DFT results

polar Pca2₁ phase of Hf0.5Zr0.5O2 with 6.25 cat.% Ga and compensating vacancies on 1.56% of O sites, fully relaxed at zero stress, one Hf15Zr15Ga2O63 special quasirandom structure, uniform switching path that exchanges the polar and spacer layers | r²SCAN+rVV10 | mean travel of the anions relative to the cations: 0.486 Å | effective charge of an anion over its travel: -1.96 e
rhombohedral YOF (space group R-3m), interstitial B | r²SCAN (remark: the spin is unsure; a lower state may be missing) | unpaired electrons (charge +3): 0.0 | unpaired electrons (charge +1): 0.0 | unpaired electrons (charge 0): 1 | unpaired electrons (charge -1): 2 | unpaired electrons (charge -2): 1 | unpaired electrons (charge -3): 0.0
reaction Mo((CH3)3CN)2Cl2(g) + 3/4 (CH3)2NNH2(g) → Mo(s) + 5/2 CH3C(CH3)NH(g) + 3/4 CH3NCH2(g) + 1/4 CH3CN(g) + 2 HCl(g) | CCSD(T) with measured sublimation enthalpies | reaction enthalpy at 298 K: 1.93 eV
gas-phase dissociative electron attachment e⁻ + SnHMe3 → SnHMe2 + CH3⁻ | r²SCAN-D4//ωB97X-D3(BJ) (remark: not checked against measurements) | thermochemical threshold energy at 0 K: 2.81 eV
NMe3 adsorbed on Ru(0001), with a full layer of H in fcc hollows, coverage 0.99 per nm², intact | r²SCAN+rVV10 | shortest nonbonded distance from adsorbate N to surface Ru: 3.02 Å
wurtzite GaN (space group P63mc), As on N's site next to a vacancy of Ga, net spin 1 μB at charge -2 and 0 μB at charge -3 | HISS (remark: such values missed their lab check) | emission width at 0 K (hole capture at charge -3): 0.37 eV
the intrinsic stacking fault on (111) in a random zinc-blende Ga0.5Al0.5P alloy, without segregation | PBEsol on r²SCAN geometries (remark: the same calculation in r2SCAN missed its lab check) | fault energy: 23.8 mJ/m²
freestanding (111)-oriented ZrO2 thin film 2 cation layers thick, cut from the ferroelectric orthorhombic Pca2_1 phase, polar direction c, 46 Å² surface cell with 1 F⁻ attached to the positive face and 1 O exchanged for F on the negative face | one-shot HSE06 on r²SCAN+rVV10 orbitals and geometries (remark: this method missed its lab check; the k-mesh can miss a band edge) | ionisation energy (from the bulk band edge, polarization's positive face): 8.52 eV | ionisation energy (from the bulk band edge, polarization's negative face): 7.96 eV
aqueous-phase Si–O bond scission by HF + H3O⁺ in the SiO2 model cluster Si(OSiH3)3-OH, associative mechanism, 3 additional explicit waters, preformed etchant complex at 1 mol/L | ωB97M-V/SMD//B3LYP-D4 (remark: this method missed its lab check) | Gibbs energy of the reactant complex relative to the separated reactants (25 °C): 25.3 kJ/mol | Gibbs energy of the first transition state relative to the separated reactants (Si-F forms and 2 H transfers, 25 °C): 71.9 kJ/mol | Gibbs energy of the first intermediate relative to the separated reactants (adduct, 25 °C): 50.3 kJ/mol | Gibbs energy of the second intermediate relative to the separated reactants (adduct, 25 °C): 32.1 kJ/mol | Gibbs energy of the third transition state relative to the separated reactants (Si-O breaks, 25 °C): 40.7 kJ/mol | Gibbs energy of the product complex relative to the separated reactants (25 °C): 4.8 kJ/mol
pyrrole adsorbed on α-cristobalite SiO2(101) with 2.4 OSiMe3 and 2.4 OH per nm², molecular adsorbate, areal density 0.61 nm⁻² | ωB97M-V//r²SCAN+rVV10 (remark: not checked against measurements; one of several forms of this termination) | adsorption energy (negative if bound): -0.66 eV
gas-phase dissociative ionization e⁻ + WO(OMe) → W(OMe)⁺ + O + 2 e⁻ | ωB97M-V//ωB97X-D3(BJ) (remark: not checked against measurements) | thermochemical threshold energy at 0 K: 14.66 eV
SiH3(NMe2) adsorbed on fluorinated wurtzite ZnO(10-10), with 11.9 F per nm², molecular adsorbate, areal density 0.75 nm⁻² | rev-vdW-DF2//r²SCAN+rVV10 (remark: not checked against measurements; the surface is metastable, as it has a lower form; at best metastable, as a reacted form is lower in r2SCAN+rVV10; a bond of the surface opens) | adsorption energy (negative if bound): -1.25 eV